DFT results

DFT-PBEsol predicts that MoCoF6 in R-3 (remark: not the ground state; doubtful) has a lattice parameter a of 5.283 Å and a c of 13.70 Å.